DFT results

Compound  Symmetry  Case  Functional  Remark  Result  measured
Cu₃Ga₂  P-3m1  -  r²SCAN  -  computed band gap 0.0 eV  -
TiCo₂Ni  I-4m2  -  SevenNet-l3i5 (machine-learned potential)  -  shear modulus (Hill average) 52.56 GPa; Young's modulus (Hill average) 143.6 GPa; elastic constant C11 234.8 GPa; elastic constant C12 152.4 GPa; elastic constant C13 164.4 GPa; elastic constant C33 187.9 GPa  -
AuRhGeS₄  Imma  -  SCAN+rVV10  -  median energy of the optical transitions 3.244 eV  -
Ni3Sn4  C2/m  +4.5% shear strain between [001] and [010]  HSE06  -  computed band gap 0.0 eV  unstrained Ni3Sn4 (C2/m): band gap 0 eV (metallic, no gap)
fcc Ar  Fm-3m  at 1.5 GPa  rVV10  -  mean electron mass 0.49 m_e  Ar (solid, Fm-3m) at ambient pressure: electron mass 0.45 m_e (from Wannier series of methyl iodide impurity, impurity absorption spectra)
V₃CP  Cmcm  (001)-plane biaxial strain: +1%  PBEsol+DMFT  -  largest lasting moment of a d shell in the paramagnet 0.152 μB; largest instantaneous moment of a d shell 1.824 μB; mass enhancement of the quasiparticles 1.240  -
MnFeCo₂₀Ni₂  Amm2  -  r²SCAN  -  net moment 1.8 μB/atom  -
SnZnSe₂  P3m1  -  HSE06+D3(BJ)  -  computed band gap 1.0 eV  -
CsSe₃  P-1  [001] axis strained uniaxially by +2.4%  SCAN+rVV10  -  computed band gap 1.2 eV  -
Co₂PtPd  P4/nmm  -  LDA  -  orbital moment of the most magnetic element 0.077 μB; Poisson's ratio (Hill average) 0.297; longitudinal speed of sound in a polycrystal 5.467 km/s; transverse speed of sound in a polycrystal 2.935 km/s; elastic Debye temperature 421.4 K  -
Ru₃Ge  Fm-3m  -  HSE06  -  net moment 1.0 μB/atom  -
MgCdTe₂  Amm2  [010] axis strained uniaxially by +1%  HSE06  -  computed band gap 2.2 eV  -
Hf₂MoAs₆  C222  -  optB88-vdW  doubtful  density of states within about 0.2 eV of the Fermi level 0.543 states/eV per atom  -
CaK₂Se₂  P-3m1  (10-10)-plane biaxial strain: +0.8%  MS0  -  mean electron mass 0.30 m_e  -
CaMn2Sb2  P-3m1  +3% biaxial strain in the (0001) plane  PET-OMat-S (machine-learned potential)  not the ground state; doubtful: it relaxed to a cell whose proportions differ from the given one's by over 8%  volume 28 Å³/atom  -
Zr₂TaMn₃  P4/mmm  [001] axis strained uniaxially by +1.6%  r²SCAN  -  density of states within about 0.2 eV of the Fermi level 1.142 states/eV per atom; largest spin moment on one atom 3.040 μB  -